{"compound": "RbHClF", "space_group": "No. 8", "method": "PBEsol", "theoretical band gap [eV]": 5.28}
{"compound": "P-gold(I) bromide", "method": "HSE06 with spin-orbit coupling", "theoretical band gap [eV]": 2.33}
{"compound": "MoTiS2", "space_group": "No. 187", "method": "r²SCAN", "theoretical band gap [eV]": 0.00}
{"compound": "AgCu2PSe3S", "space_group": "Pmn21", "method": "HSE06", "theoretical band gap [eV]": 1.65}
{"compound": "Ge2ICl7", "space_group": "Cm", "method": "HSE06", "theoretical band gap [eV]": 3.88}
{"compound": "MgLiH3", "space_group": "No. 33", "method": "HSE06", "theoretical band gap [eV]": 4.89}
{"compound": "chromium nitride", "space_group": "No. 194", "method": "HSE06", "theoretical band gap [eV]": 2.46}
{"compound": "SrCsAsO4", "space_group": "No. 63", "method": "r²SCAN", "theoretical band gap [eV]": 4.13}
{"compound": "Sr5Mg10Al2N12", "space_group": "Amm2", "system": "no spin", "method": "r2SCAN+rVV10", "theoretical band gap [eV]": 2.16}
{"compound": "SrCaTe2O6", "space_group": "No. 1", "method": "DD-r2SCANH with spin-orbit coupling", "theoretical band gap [eV]": 5.94}
{"compound": "Bi2IrCoZr2", "space_group": "No. 115", "method": "r2SCAN+rVV10", "theoretical band gap [eV]": 0.96}
{"compound": "BiRhBa4", "space_group": "No. 166", "method": "r2SCAN+rVV10", "theoretical band gap [eV]": 0.00}
{"compound": "AgGeCl3", "space_group": "No. 148", "method": "PBE", "theoretical band gap [eV]": 2.83}
{"compound": "Fr2PoO3", "space_group": "No. 14", "method": "r²SCAN", "theoretical band gap [eV]": 3.51}
{"compound": "SnAu2Br6", "space_group": "No. 70", "method": "HSE06", "theoretical band gap [eV]": 1.65}
{"compound": "yttrium oxybromide", "space_group": "No. 129", "method": "HSE06", "theoretical band gap [eV]": 5.78}
{"compound": "TlLiS", "space_group": "No. 129", "method": "DD-r2SCANH with spin-orbit coupling", "theoretical band gap [eV]": 1.70}
{"compound": "ZnMgSi2O6 orthopyroxene", "method": "an optimally tuned hybrid with spin-orbit coupling", "theoretical band gap [eV]": 7.76}
{"compound": "ZnLi2F4", "space_group": "No. 121", "method": "HSE06", "theoretical band gap [eV]": 7.48}
{"compound": "TlZnP", "space_group": "No. 194", "method": "r2SCAN+rVV10", "theoretical band gap [eV]": 0.00}
{"compound": "HfSeS", "space_group": "No. 160", "method": "HSE06+D3", "theoretical band gap [eV]": 1.07}
{"compound": "Al6SiP", "space_group": "No. 225", "method": "r²SCAN", "theoretical band gap [eV]": 0.00}
{"compound": "K2SiSb2", "space_group": "Ibam", "method": "DD-r2SCANH with spin-orbit coupling", "theoretical band gap [eV]": 1.42}
{"compound": "LiAsTe2", "space_group": "No. 9", "method": "HSE06", "theoretical band gap [eV]": 0.63}
{"compound": "SnPbBaLi", "space_group": "No. 63", "method": "r²SCAN", "theoretical band gap [eV]": 0.00}
{"compound": "RhMg2Sr2", "space_group": "No. 129", "method": "r²SCAN", "theoretical band gap [eV]": 0.00}
{"compound": "PtBiCsO3", "space_group": "No. 12", "method": "HSE06", "theoretical band gap [eV]": 2.63}
{"compound": "GeF3", "space_group": "P-1", "method": "DD-r2SCANH with spin-orbit coupling", "theoretical band gap [eV]": 8.39}
{"compound": "Sn2K2O3", "space_group": "No. 155", "method": "HSE06", "theoretical band gap [eV]": 1.75}
{"compound": "TiCdCs2Se4", "space_group": "No. 15", "method": "HSE06", "theoretical band gap [eV]": 2.32}
{"compound": "PbLuInS4", "space_group": "Pnma", "method": "DD-r2SCANH with spin-orbit coupling", "theoretical band gap [eV]": 2.19}
{"compound": "LaTeCl", "space_group": "No. 62", "method": "HSE06", "theoretical band gap [eV]": 1.54}